Computed values

near-interfacial V_O in an amorphous HfO₂/In₃GaZn₂O₈ bilayer, both layers amorphous, 1.2 Å into the amorphous In3GaZn2O8 from interface 1, total charge +2, reaction: H in the O vacancy + H on a nearby anion → the vacancy + H2 by HSE06 + transition-state theory with a kT/h prefactor (remark: one path at one site in one model; the H2 is bound to the site; not checked against measurements) -> log10 of the zero-point-corrected forward rate per second (at 125 °C) -18.6, log10 of the zero-point-corrected forward rate per second (at 400 °C) -5.5
regular Si-Si bond near the SiO₂/Si₀.₇₅Ge₀.₂₅(001) interface with Si₀.₇₅Ge₀.₂₅ strained to Si, 1.6 Å into the Si0.75Ge0.25 from interface 1, total charge 0, reaction: Si-Si + HF → Si-F + H-Si by HSE06 + transition-state theory with a kT/h prefactor (remark: one path at one site in one model; not checked against measurements) -> log10 of the zero-point-corrected forward rate per second (at 125 °C) -12.4, log10 of the zero-point-corrected forward rate per second (at 400 °C) -1.9
an N vacancy near the interface of Si3N4 on the polar faces of GaN, 3.3 Å into the GaN from interface 2, the N face, (000-1), of GaN against Si3N4, total charge +2, reaction: H in the N vacancy → the vacancy + H on a nearby anion by r2SCAN + transition-state theory with a kT/h prefactor (remark: one path at one site in one model; a higher saddle may be missing; more than one step, with one saddle converged; not checked against measurements) -> log10 of the zero-point-corrected forward rate per second (at 125 °C) -9.7, log10 of the zero-point-corrected forward rate per second (at 400 °C) -0.2, log10 of the zero-point-corrected reverse rate per second (at 125 °C) -14.9, log10 of the zero-point-corrected reverse rate per second (at 400 °C) -3.3
O-vacancy defect near the interface between Al₂O₃ and GaN(0001), 2.7 Å into the amorphous Al2O3 from interface 1, the Ga face, (0001), of GaN against Al2O3, total charge 0, reaction: the O vacancy + H2 → 2 H on its cations by HISS + transition-state theory with a kT/h prefactor (remark: one path at one site in one model; the reactants have a lower arrangement; not checked against measurements) -> log10 of the zero-point-corrected forward rate per second (at 125 °C) 9.7, log10 of the zero-point-corrected forward rate per second (at 400 °C) 11.3
an N dangling bond (backed by two Si) near the interface of Si3N4 on Si(001), 0.1 Å into the amorphous Si3N4 from interface 1, total charge 0, reaction: N-H → bare N + H in a nearby bond by RPBE + transition-state theory with a kT/h prefactor (remark: one path at one site in one model; not checked against measurements) -> log10 of the zero-point-corrected forward rate per second (at 125 °C) -13.2, log10 of the zero-point-corrected forward rate per second (at 400 °C) -2.3, log10 of the zero-point-corrected reverse rate per second (at 125 °C) 6.8, log10 of the zero-point-corrected reverse rate per second (at 400 °C) 9.5
near-interfacial V_O in an amorphous SiO₂/InGaZnO₄ bilayer, both layers amorphous, 0.3 Å into the amorphous SiO2 from interface 1, total charge +2, reaction: H in the O vacancy + H on a nearby anion → the vacancy + H2 by HSE06 + transition-state theory with a kT/h prefactor (remark: one path at one site in one model; the H2 is bound to the site; not checked against measurements) -> log10 of the zero-point-corrected forward rate per second (at 125 °C) -10.1, log10 of the zero-point-corrected forward rate per second (at 400 °C) -0.4
Si_2O≡Si dangling bond near the Si(001)/HfO₂ interface, 0.6 Å into the Si from interface 2, the lower (001) face of Si against HfO2, total charge +1, reaction: Si-H + H on an anion → bare Si + H2 by r2SCAN + transition-state theory with a kT/h prefactor (remark: one path at one site in one model; the reactants have a lower arrangement; the same calculation in HSE06 missed its lab check) -> log10 of the zero-point-corrected forward rate per second (at 125 °C) -4.4, log10 of the zero-point-corrected forward rate per second (at 400 °C) 2.9
normal near-interface C-C bond in model 4 of the polar-face SiO₂/4H-SiC stack, 1.1 Å into the 4H-SiC from interface 1, the Si face, (0001), of 4H-SiC against SiO2, total charge 0, reaction: C-C + HCl → C-Cl + H-C by r2SCAN + transition-state theory with a kT/h prefactor (remark: one path at one site in one model; not checked against measurements) -> log10 of the zero-point-corrected forward rate per second (at 125 °C) -43.9, log10 of the zero-point-corrected forward rate per second (at 400 °C) -20.4
Si dangling bond back-bonded to three O atoms near the interface of SiO₂ on Si₀.₅Ge₀.₅(001) strained to Si, 3.6 Å into the amorphous SiO2 from interface 2, total charge 0, reaction: Si• + H2 → Si-H + H by HSE06 + transition-state theory with a kT/h prefactor (remark: one path at one site in one model; this method missed its lab check) -> log10 of the zero-point-corrected forward rate per second (at 125 °C) 8.6, log10 of the zero-point-corrected forward rate per second (at 400 °C) 10.6
regular Si-N bond near the interface of nitrided SiO2 on Si(001), 1.5 Å into the amorphous SiO2 from interface 1, total charge 0, reaction: Si-N + HF → Si-F + H-N by RPBE + transition-state theory with a kT/h prefactor (remark: one path at one site in one model; may include a change elsewhere in the stack; not checked against measurements) -> log10 of the zero-point-corrected forward rate per second (at 125 °C) 5.6, log10 of the zero-point-corrected forward rate per second (at 400 °C) 8.8, log10 of the zero-point-corrected reverse rate per second (at 125 °C) -1.0, log10 of the zero-point-corrected reverse rate per second (at 400 °C) 4.9
near-interfacial V_O in an amorphous HfO₂/InGa₃Zn₂O₈ bilayer, both layers amorphous, 1.4 Å into the amorphous InGa3Zn2O8 from interface 1, total charge +2, reaction: H in the O vacancy + H on a nearby anion → the vacancy + H2 by HISS + transition-state theory with a kT/h prefactor (remark: one path at one site in one model; not checked against measurements) -> log10 of the zero-point-corrected forward rate per second (at 125 °C) 5.0, log10 of the zero-point-corrected forward rate per second (at 400 °C) 8.5, log10 of the zero-point-corrected reverse rate per second (at 125 °C) 4.5, log10 of the zero-point-corrected reverse rate per second (at 400 °C) 8.2
Si₄O₅N₂ on (001) silicon, Si dangling bond (backed by three Si, a model of the Pb1 centre) near the interface, 1.0 Å into the Si from interface 2, total charge 0, reaction: Si-H + H′2 → Si-H′ + HH′ by HSE06 + transition-state theory with a kT/h prefactor (remark: one path at one site in one model; this method missed its lab check) -> log10 of the zero-point-corrected forward rate per second (at 125 °C) -27.4, log10 of the zero-point-corrected forward rate per second (at 400 °C) -10.7, log10 of the zero-point-corrected reverse rate per second (at 125 °C) -27.5, log10 of the zero-point-corrected reverse rate per second (at 400 °C) -10.7
an O vacancy near the interface of amorphous HfO2 on amorphous InGaZnO4, 1.9 Å into the amorphous HfO2 from interface 1, total charge +2, reaction: H in the O vacancy + H on a nearby anion → the vacancy + H2 by HSE06 + transition-state theory with a kT/h prefactor (remark: one path at one site in one model; the reactants have a lower arrangement; not checked against measurements) -> log10 of the zero-point-corrected forward rate per second (at 125 °C) 7.9, log10 of the zero-point-corrected forward rate per second (at 400 °C) 10.2
a regular Ga-O bond near the interface of amorphous Al2O3 on amorphous In3GaZn2O8, 0.4 Å into the amorphous Al2O3 from interface 1, total charge 0, reaction: Ga-O + HF → Ga-F + H-O by RPBE + transition-state theory with a kT/h prefactor (remark: one path at one site in one model; no saddle lies above both ends; not checked against measurements) -> log10 of the zero-point-corrected forward rate per second (at 125 °C) 8.1, log10 of the zero-point-corrected forward rate per second (at 400 °C) 10.3
an O vacancy near the interface of amorphous Al2O3 on amorphous InGaZnO4, 5.1 Å into the amorphous Al2O3 from interface 2, total charge 0, reaction: the O vacancy + H2 → 2 H on its cations by HSE06 + transition-state theory with a kT/h prefactor (remark: one path at one site in one model; not checked against measurements) -> log10 of the zero-point-corrected forward rate per second (at 125 °C) 5.5, log10 of the zero-point-corrected forward rate per second (at 400 °C) 8.8, log10 of the zero-point-corrected reverse rate per second (at 125 °C) -8.1, log10 of the zero-point-corrected reverse rate per second (at 400 °C) 0.7
an O vacancy near the interface of amorphous HfO2 on amorphous In2O3, 0.6 Å into the amorphous In2O3 from interface 1, total charge +1, reaction: H in the O vacancy → the vacancy + H on a nearby anion by HSE06 + transition-state theory with a kT/h prefactor (remark: one path at one site in one model; an end point may not be fully relaxed; not checked against measurements) -> log10 of the zero-point-corrected forward rate per second (at 125 °C) -1.0, log10 of the zero-point-corrected forward rate per second (at 400 °C) 4.9
regular B-N bond near the interface of h-BN on monolayer WSe2, 1.9 Å into the h-BN from interface 1, total charge 0, reaction: among the atoms of B-N + H2, a step that breaks H-H and forms B-H and N-H by HSE06+D3(BJ) + transition-state theory with a kT/h prefactor (remark: one path at one site in one model; a more direct path may be much lower; may include a change elsewhere in the stack; not checked against measurements) -> log10 of the zero-point-corrected forward rate per second (at 125 °C) -10.2, log10 of the zero-point-corrected forward rate per second (at 400 °C) -0.5, log10 of the zero-point-corrected reverse rate per second (at 125 °C) 8.4, log10 of the zero-point-corrected reverse rate per second (at 400 °C) 10.5
a Ga dangling bond (backed by two As and one O) near the interface of Al2O3 on cation-terminated In0.5Ga0.5As(001), 0.5 Å into the In0.5Ga0.5As from interface 1, the upper cation-terminated (001) face of In0.5Ga0.5As against Al2O3, total charge +1, reaction: Ga-H + H in a bond of the channel → bare Ga + H2 by r2SCAN + transition-state theory with a kT/h prefactor (remark: one path at one site in one model; the bonds that change differ from those named; the reactants have a lower arrangement; not checked against measurements) -> log10 of the zero-point-corrected forward rate per second (at 125 °C) 4.0, log10 of the zero-point-corrected forward rate per second (at 400 °C) 7.9
threefold-coordinated Si atom bonded to two Ge and one O close to the interface between a HfO₂/SiO₂ bilayer and Si₀.₇₅Ge₀.₂₅(001) epitaxially strained to Si, 0.4 Å into the Si0.75Ge0.25 from interface 4, the lower (001) face of Si0.75Ge0.25 against SiO2, total charge 0, reaction: Si• + H2O → Si-OH + H by HSE06 + transition-state theory with a kT/h prefactor (remark: one path at one site in one model; the molecule starts bonded to another atom; the released atom ends up bonded, not free; more than one step, with one saddle converged; not checked against measurements) -> log10 of the zero-point-corrected forward rate per second (at 125 °C) -7.3, log10 of the zero-point-corrected forward rate per second (at 400 °C) 1.2
Si dangling bond back-bonded to two N and one O near the Si₂N₂O/Si(001) interface, 3.5 Å into the amorphous Si2N2O from interface 1, total charge 0, reaction: Si-H + HF → Si-F + H2 by HSE06 + transition-state theory with a kT/h prefactor (remark: one path at one site in one model; not checked against measurements) -> log10 of the zero-point-corrected forward rate per second (at 125 °C) -4.4, log10 of the zero-point-corrected forward rate per second (at 400 °C) 2.9
HfO₂ over a SiO₂ interfacial layer on Si(110), Si dangling bond (backed by three Si, a centre of the Pb family) near the interface, 0.9 Å into the Si from interface 1, the upper (110) face of Si against SiO2, total charge 0, reaction: Si• + H2 → Si-H + H by r2SCAN + transition-state theory with a kT/h prefactor (remark: one path at one site in one model; the released atom ends up bonded, not free; the same calculation in HSE06 missed its lab check) -> log10 of the zero-point-corrected forward rate per second (at 125 °C) -2.1, log10 of the zero-point-corrected forward rate per second (at 400 °C) 4.2, log10 of the zero-point-corrected reverse rate per second (at 125 °C) 3.3, log10 of the zero-point-corrected reverse rate per second (at 400 °C) 7.5
normal In-O bond near the interface of amorphous Al₂O₃ on bixbyite In₂O₃(001), 0.6 Å into the bixbyite In2O3 from interface 2, total charge 0, reaction: In-O + H2 → In-H + H-O by r2SCAN+rVV10 + transition-state theory with a kT/h prefactor (remark: one path at one site in one model; not checked against measurements) -> log10 of the zero-point-corrected forward rate per second (at 125 °C) -4.0, log10 of the zero-point-corrected forward rate per second (at 400 °C) 3.1
In dangling bond (back-bonded to two P and one O) near the Al₂O₃/In-terminated InP(001) interface, 0.4 Å into the InP from interface 2, the lower cation-terminated (001) face of InP against Al2O3, total charge 0, reaction: In-H → bare In + H in a nearby bond by HSE06 + transition-state theory with a kT/h prefactor (remark: one path at one site in one model; the bonds that change differ from those named; not checked against measurements) -> log10 of the zero-point-corrected forward rate per second (at 125 °C) -1.8, log10 of the zero-point-corrected forward rate per second (at 400 °C) 4.4
an O vacancy near the interface of amorphous Al2O3 on amorphous InGaZn4O7, 6.7 Å into the amorphous InGaZn4O7 from interface 2, total charge +1, reaction: H in the O vacancy → the vacancy + H on a nearby anion by r2SCAN + transition-state theory with a kT/h prefactor (remark: one path at one site in one model; not checked against measurements) -> log10 of the zero-point-corrected forward rate per second (at 125 °C) -3.3, log10 of the zero-point-corrected forward rate per second (at 400 °C) 3.6
threefold-coordinated Ga with a dangling bond, bonded to two As and one O, near the interface of Al₂O₃ on the Ga-terminated GaAs(001) surface, 0.5 Å into the GaAs from interface 2, the lower cation-terminated (001) face of GaAs against Al2O3, total charge 0, reaction: Ga-H → bare Ga + H on a nearby anion by RPBE + transition-state theory with a kT/h prefactor (remark: one path at one site in one model; not checked against measurements) -> log10 of the zero-point-corrected forward rate per second (at 125 °C) -3.6, log10 of the zero-point-corrected forward rate per second (at 400 °C) 3.4
Al-N3 dangling bond near the polar Al₀.₂₅Ga₀.₇₅N/Si₃N₄ interfaces, 0.7 Å into the Al0.25Ga0.75N from interface 1, the metal face, (0001), of Al0.25Ga0.75N against Si3N4, total charge 0, reaction: Al• + H2 → Al-H + H by LC-ωPBE + transition-state theory with a kT/h prefactor (remark: one path at one site in one model; the H2 is bound to the site; the released atom ends up bonded, not free; not checked against measurements) -> log10 of the zero-point-corrected forward rate per second (at 125 °C) 7.4, log10 of the zero-point-corrected forward rate per second (at 400 °C) 9.9, log10 of the zero-point-corrected reverse rate per second (at 125 °C) -0.6, log10 of the zero-point-corrected reverse rate per second (at 400 °C) 5.2
Ge_2O≡Ge dangling bond near the Ge(001)/GeO₂ interface, 0.9 Å into the Ge from interface 1, total charge 0, reaction: Ge-H + HF → Ge-F + H2 by HISS + transition-state theory with a kT/h prefactor (remark: one path at one site in one model; not checked against measurements) -> log10 of the zero-point-corrected forward rate per second (at 125 °C) -10.7, log10 of the zero-point-corrected forward rate per second (at 400 °C) -0.8, log10 of the zero-point-corrected reverse rate per second (at 125 °C) -11.5, log10 of the zero-point-corrected reverse rate per second (at 400 °C) -1.3
O vacancy near the interface of amorphous SiO2 on rutile SnO2(101), 0.3 Å into the rutile SnO2 from interface 1, total charge +1, reaction: H in the O vacancy → the vacancy + H on a nearby anion by r2SCAN + transition-state theory with a kT/h prefactor (remark: one path at one site in one model; not checked against measurements) -> log10 of the zero-point-corrected forward rate per second (at 125 °C) 2.0, log10 of the zero-point-corrected forward rate per second (at 400 °C) 6.7
a Si dangling bond (backed by three Si) near the interface of Al2O3 on Si(001), 0.9 Å into the Si from interface 1, the upper (001) face of Si against Al2O3, total charge 0, reaction: Si• + NH3 → Si-NH2 + H by RPBE + transition-state theory with a kT/h prefactor (remark: one path at one site in one model; the bonds that change differ from those named; the released atom ends up bonded, not free; not checked against measurements) -> log10 of the zero-point-corrected forward rate per second (at 125 °C) -5.8, log10 of the zero-point-corrected forward rate per second (at 400 °C) 2.1
O vacancy near the amorphous Al₂O₃/β-Ga₂O₃(2̄01) interface, 1.0 Å into the amorphous Al2O3 from interface 2, total charge +1, reaction: H in the O vacancy → the vacancy + H on a nearby anion by HSE06 + transition-state theory with a kT/h prefactor (remark: one path at one site in one model; not checked against measurements) -> log10 of the zero-point-corrected forward rate per second (at 125 °C) -24.0, log10 of the zero-point-corrected forward rate per second (at 400 °C) -8.7
near-interface Ga dangling bond backed by three N, Al₂O₃ on Al₀.₂₅Ga₀.₇₅N(0001), 0.9 Å into the Al0.25Ga0.75N from interface 1, the Ga face, (0001), of Al0.25Ga0.75N against Al2O3, total charge 0, reaction: Ga• + HF → Ga-F + H by RPBE + transition-state theory with a kT/h prefactor (remark: one path at one site in one model; the released atom ends up bonded, not free; the reactants have a lower arrangement; not checked against measurements) -> log10 of the zero-point-corrected forward rate per second (at 125 °C) 4.9, log10 of the zero-point-corrected forward rate per second (at 400 °C) 8.4
an O vacancy near the interface of orthorhombic Hf0.5Zr0.5O2(100) on amorphous SiO2, 0.3 Å into the orthorhombic Hf0.5Zr0.5O2 from interface 1, total charge 0, reaction: the O vacancy + H2 → 2 H on its cations by HSE06 + transition-state theory with a kT/h prefactor (remark: one path at one site in one model; the bonds that change differ from those named; the reactants have a lower arrangement; not checked against measurements) -> log10 of the zero-point-corrected forward rate per second (at 125 °C) 1.9, log10 of the zero-point-corrected forward rate per second (at 400 °C) 6.6